Simulation summary

## orthorhombic Ba2MgInAl6 (space group C222)
r²SCAN results
crystal density: 3.817 g/cm³
average nearest-neighbor distance: 2.899 Å
unit-cell parameter a: 6.560 Å
b-axis lattice constant: 11.63 Å
cell length c: 6.567 Å
Mg–neighbour distance averaged over the 4 closest atoms: 2.795 Å

## orthorhombic ZnCd4SSe4 (space group Imm2)
r2SCAN+D4 results
remark: doubtful: it includes the strain energy of another functional's geometry
enthalpy of formation: -0.78 eV/atom

## monoclinic NbWO4 (space group Pm)
DFT-LDA results
electronic density of states near the Fermi level (within about 0.4 eV): 0.410 states/eV per atom

## LaAuSn (space group P63/mmc)
r2SCAN+rVV10 results
volume: 26.5 A^3/atom

## orthorhombic Zr3B4 (space group Immm)
GGA-PBEsol results
remark: without LO-TO splitting
highest optical phonon frequency at Γ: 709 1/cm

## PtZn3 (space group P4/mmm)
PET-OMat-S (machine-learned potential) results
enthalpy of formation: -0.25 eV/atom

## Nb8Pd (space group I4/mmm)
GGA-PBEsol results
bulk modulus K: 191 GPa

## rhombohedral YIrH6 (space group R-3m)
GGA-PBEsol results
remark: without LO-TO splitting
highest optical phonon frequency at Γ: 2137 1/cm